{"compound": "Cl8ScTa", "space_group": "P2, #3", "system": "+2.25% shear strain between [010] and [100]", "method": "PBE+D3(BJ)", "mean distance to the closest neighbouring atom [Å]": 2.341, "minimum first-shell distance around Ta [Å]": 2.258, "maximum first-shell bond length around tantalum [Å]": 2.501}
{"compound": "AgScSe2", "space_group": "P212121, #19", "system": "on the lattice of LuAgSe2", "method": "r2SCAN", "mean distance to the closest neighbouring atom [Å]": 2.735, "average Sc-site bond length (6 nearest neighbors) [Å]": 2.792}
{"compound": "Pb3ZrTi2O9", "space_group": "Pm", "system": "+3% biaxial strain in the (010) plane, other dimensions held", "method": "PBEsol", "mean distance to the closest neighbouring atom [Å]": 2.023, "minimum first-shell distance around Ti [Å]": 1.732, "maximum first-shell bond length around titanium [Å]": 2.359}
{"compound": "rock salt hafnium mononitride", "system": "on the lattice of ScN", "method": "PBEsol", "mean distance to the closest neighbouring atom [Å]": 2.236, "average Hf-site bond length (6 nearest neighbors) [Å]": 2.236}
{"compound": "platinum diselenide (PtSe2)", "system": "isolated sheet", "method": "PBE", "mean distance to the closest neighbouring atom [Å]": 2.528, "vertical height h between the lowest and highest atoms [Å]": 2.616, "lattice parameter a [Å]": 3.748, "average Se-site bond length (3 nearest neighbors) [Å]": 2.528}
{"compound": "Al6Ir2Pt", "space_group": "Pmmm, #47", "system": "+1% biaxial strain in the (001) plane, other dimensions held", "method": "PBEsol", "mean distance to the closest neighbouring atom [Å]": 2.562, "minimum first-shell distance around Pt [Å]": 2.578, "maximum first-shell bond length around platinum [Å]": 2.833}
{"compound": "ordered InP0.2Sb0.8", "space_group": "R3m, #160", "system": "-2.25% uniaxial strain along [0001], other dimensions held", "method": "PBE", "mean distance to the closest neighbouring atom [Å]": 2.761, "minimum first-shell distance around P [Å]": 2.564, "maximum first-shell bond length around phosphorus [Å]": 2.730}
{"compound": "BiGaSeTe2", "system": "isolated sheet", "method": "PBE", "mean distance to the closest neighbouring atom [Å]": 2.637, "vertical height h between the lowest and highest atoms [Å]": 8.805, "lattice parameter a [Å]": 4.290, "b lattice parameter [Å]": 7.009, "average Ga-site bond length (6 nearest neighbors) [Å]": 3.023}
{"compound": "GaInO3", "space_group": "P63/mmc", "system": "on the lattice of ScInO3", "method": "PBE", "mean distance to the closest neighbouring atom [Å]": 2.084, "average Ga-site bond length (5 nearest neighbors) [Å]": 2.027}
{"compound": "TiAgAl2", "space_group": "R3m", "system": "on the lattice of TiCuAl2", "method": "PBE", "mean distance to the closest neighbouring atom [Å]": 2.727, "average Ag-site bond length (12 nearest neighbors) [Å]": 2.801}
{"compound": "BiO2Tb2", "space_group": "I4/mmm, #139", "system": "+3% biaxial strain in the (100) plane, other dimensions held", "method": "PBE", "mean distance to the closest neighbouring atom [Å]": 2.551, "minimum first-shell distance around O [Å]": 2.261, "maximum first-shell bond length around oxygen [Å]": 2.290}
{"compound": "ordered Cd0.25Mg0.25Zn0.5Se", "space_group": "P-42m, #111", "system": "+2.4% biaxial strain in the (110) plane, other dimensions held", "method": "PBE", "mean distance to the closest neighbouring atom [Å]": 2.570, "minimum first-shell distance around Cd [Å]": 2.697, "maximum first-shell bond length around cadmium [Å]": 2.709}
{"compound": "S4VW", "system": "isolated sheet, +3% biaxial strain in its plane", "method": "PBE", "mean distance to the closest neighbouring atom [Å]": 2.401, "vertical height h between the lowest and highest atoms [Å]": 2.990, "minimum first-shell distance around V [Å]": 2.385, "maximum first-shell bond length around vanadium [Å]": 2.417}
{"compound": "ordered Hf0.5Zr0.5N", "space_group": "C2/m, #12", "system": "+3.6% shear strain between [100] and [010]", "method": "PBEsol", "mean distance to the closest neighbouring atom [Å]": 2.224, "minimum first-shell distance around Zr [Å]": 2.241, "maximum first-shell bond length around zirconium [Å]": 2.325}
{"compound": "Pb3Pt4Si", "space_group": "Pm, #6", "system": "on the lattice of Pt4SiGe3", "method": "r2SCAN", "mean distance to the closest neighbouring atom [Å]": 2.490, "average Pb-site bond length (8 nearest neighbors) [Å]": 2.731}
{"compound": "wüstite (ferrous oxide)", "system": "+2.25% shear strain between [110] and [001]", "method": "PBE", "mean distance to the closest neighbouring atom [Å]": 2.156, "minimum first-shell distance around Fe [Å]": 2.156, "maximum first-shell bond length around iron [Å]": 2.156}
{"compound": "O6PbSc2Zr", "space_group": "I-42m, #121", "system": "on the lattice of PbAl2ZrO6", "method": "PBEsol", "mean distance to the closest neighbouring atom [Å]": 1.997, "average Sc-site bond length (6 nearest neighbors) [Å]": 1.943}
{"compound": "Ni2AgSn", "space_group": "Fm-3m", "system": "+3% uniaxial strain along [111], other dimensions held", "method": "PBEsol", "mean distance to the closest neighbouring atom [Å]": 2.641, "minimum first-shell distance around Sn [Å]": 2.637, "maximum first-shell bond length around tin [Å]": 2.739}
{"compound": "H5K3Zn", "space_group": "I4/mcm, #140", "system": "+1.5% biaxial strain in the (100) plane, other dimensions held", "method": "PBEsol", "mean distance to the closest neighbouring atom [Å]": 2.131, "minimum first-shell distance around Zn [Å]": 1.648, "maximum first-shell bond length around zinc [Å]": 1.648}
{"compound": "S4Se2Sn3", "system": "isolated sheet, +1% biaxial strain in its plane", "method": "PBEsol", "mean distance to the closest neighbouring atom [Å]": 2.610, "vertical height h between the lowest and highest atoms [Å]": 3.082, "minimum first-shell distance around Se [Å]": 2.690, "maximum first-shell bond length around selenium [Å]": 2.706}
{"compound": "cubic perovskite cesium calcium fluoride", "space_group": "Pm-3m, #221", "system": "+3.38% shear strain between [110] and [001]", "method": "PBEsol", "mean distance to the closest neighbouring atom [Å]": 2.428, "minimum first-shell distance around F [Å]": 2.249, "maximum first-shell bond length around fluorine [Å]": 2.249}
{"compound": "NiPdPt2Si4", "space_group": "Pm, #6", "system": "-1.5% biaxial strain in the (010) plane, other dimensions held", "method": "LDA", "mean distance to the closest neighbouring atom [Å]": 2.339, "minimum first-shell distance around Pt [Å]": 2.323, "maximum first-shell bond length around platinum [Å]": 2.808}
{"compound": "CrNb3S6", "space_group": "P6322, #182", "system": "+1.5% biaxial strain in the (10-10) plane, other dimensions held", "method": "PBEsol", "mean distance to the closest neighbouring atom [Å]": 2.415, "minimum first-shell distance around S [Å]": 2.391, "maximum first-shell bond length around sulfur [Å]": 2.497}
{"compound": "MoSe4Sn", "space_group": "P-3m1, #164", "system": "on the lattice of SnMoS4", "method": "rev-vdW-DF2", "mean distance to the closest neighbouring atom [Å]": 2.599, "average Se-site bond length (3 nearest neighbors) [Å]": 2.599}
{"compound": "chromium niobate (CrNbO4)", "space_group": "Cmmm, #65", "system": "+2.25% uniaxial strain along [010], other dimensions held", "method": "PBE", "mean distance to the closest neighbouring atom [Å]": 1.998, "minimum first-shell distance around Nb [Å]": 1.989, "maximum first-shell bond length around niobium [Å]": 2.021}
{"compound": "ordered In0.6Ga0.4As", "space_group": "Cm, #8", "system": "-3% biaxial strain in the (100) plane, other dimensions held", "method": "PBE", "mean distance to the closest neighbouring atom [Å]": 2.496, "minimum first-shell distance around As [Å]": 2.434, "maximum first-shell bond length around arsenic [Å]": 2.647}
{"compound": "cryolite-type F6LuNa3", "space_group": "P21/c, #14", "system": "on the lattice of Na3ScF6", "method": "r2SCAN", "mean distance to the closest neighbouring atom [Å]": 2.145, "average Lu-site bond length (6 nearest neighbors) [Å]": 2.123}
{"compound": "VSe", "space_group": "P63/mmc", "system": "on the lattice of NiSe", "method": "PBE", "mean distance to the closest neighbouring atom [Å]": 2.505, "average V-site bond length (8 nearest neighbors) [Å]": 2.532}
{"compound": "CoPd3", "space_group": "Pm-3m", "system": "on the lattice of Pd3Ir", "method": "PBE", "mean distance to the closest neighbouring atom [Å]": 2.768, "average Co-site bond length (12 nearest neighbors) [Å]": 2.768}
{"compound": "Ag2PdSn", "space_group": "Pm, #6", "system": "-3% uniaxial strain along [001], other dimensions held", "method": "PBEsol", "mean distance to the closest neighbouring atom [Å]": 2.781, "minimum first-shell distance around Sn [Å]": 2.752, "maximum first-shell bond length around tin [Å]": 3.087}
{"compound": "NiSe", "system": "sheet, +1% biaxial strain in its plane", "method": "PBE", "mean distance to the closest neighbouring atom [Å]": 2.342, "vertical height h between the lowest and highest atoms [Å]": 2.541, "minimum first-shell distance around Ni [Å]": 2.342, "maximum first-shell bond length around nickel [Å]": 2.342}
{"compound": "MoS4Zr", "space_group": "P-6m2, #187", "system": "+1.5% uniaxial strain along [11-20], other dimensions held", "method": "PBE+D3(BJ)", "mean distance to the closest neighbouring atom [Å]": 2.487, "minimum first-shell distance around Zr [Å]": 2.530, "maximum first-shell bond length around zirconium [Å]": 2.531}